Calculated properties

gaseous Hf(OEt)4, name: tetraethoxohafnium by PBE0-D3(BJ)//ωB97X-D3(BJ) (remark: not checked against measurements) → vertical ionization energy 8.82 eV, adiabatic ionization energy 8.61 eV
gaseous CrMe, name: methylchromium by B2GP-PLYP-D3(BJ)//ωB97X-D3(BJ) (remark: not checked against measurements) → vertical ionization energy 7.27 eV, adiabatic ionization energy 7.23 eV
gaseous Ta(SH), name: (sulfanyl)tantalum by B2GP-PLYP-D3(BJ)//ωB97X-D3(BJ) (remark: not checked against measurements; a ground state's spin is unsure; spin-contaminated) → vertical ionization energy 7.12 eV, adiabatic ionization energy 7.10 eV, vertical electron affinity 0.81 eV, adiabatic electron affinity 0.91 eV
gaseous S2F10, name: disulfur decafluoride by r2SCAN-D4//ωB97X-D3(BJ) (remark: this method's mean absolute error is over its lab check's limit) → vertical ionization energy 12.71 eV, adiabatic electron affinity 3.46 eV
gaseous WF4(NH2), name: amidotetrafluorotungsten by ωB97M-V//ωB97X-D3(BJ) (remark: not checked against measurements) → vertical ionization energy 9.06 eV, adiabatic ionization energy 8.60 eV, vertical electron affinity 1.00 eV, adiabatic electron affinity 1.57 eV, anion vertical detachment energy 2.28 eV
gaseous BO(OH), name: hydroxooxoboron by B2GP-PLYP-D3(BJ)//ωB97X-D3(BJ) (remark: not checked against measurements) → vertical ionization energy 12.47 eV, adiabatic ionization energy 11.96 eV
gaseous SiClBr3, name: tribromochlorosilane by CCSD(T)//ωB97X-D3(BJ) → vertical ionization energy 10.87 eV, adiabatic ionization energy 10.47 eV
gaseous NiCp2, name: bis(cyclopentadienyl)nickel by B2GP-PLYP-D3(BJ)//ωB97X-D3(BJ) (remark: spin-contaminated) → vertical ionization energy 6.96 eV
gaseous AlMe(nBu), name: butyl(methyl)aluminium by PBE0-D3(BJ)//ωB97X-D3(BJ) (remark: not checked against measurements) → vertical ionization energy 6.69 eV, vertical electron affinity 0.39 eV, adiabatic electron affinity 0.83 eV, anion vertical detachment energy 1.08 eV
gaseous GeH2Ph, name: dihydrido(phenyl)germanium by r2SCAN-D4//ωB97X-D3(BJ) (remark: not checked against measurements) → vertical ionization energy 7.53 eV, adiabatic ionization energy 6.87 eV, vertical electron affinity 1.15 eV, adiabatic electron affinity 1.69 eV, anion vertical detachment energy 2.17 eV
gaseous ZrCl4(AsH3), name: (arsine)tetrachlorozirconium by PBE0-D3(BJ)//ωB97X-D3(BJ) (remark: not checked against measurements) → vertical ionization energy 10.10 eV, adiabatic ionization energy 9.41 eV, vertical electron affinity 1.10 eV, adiabatic electron affinity 1.52 eV, anion vertical detachment energy 1.94 eV
gaseous TiF2(NMe2)2, name: bis(dimethylamido)difluorotitanium by B2GP-PLYP-D3(BJ)//ωB97X-D3(BJ) (remark: not checked against measurements) → vertical ionization energy 8.44 eV, adiabatic electron affinity 0.60 eV, anion vertical detachment energy 1.14 eV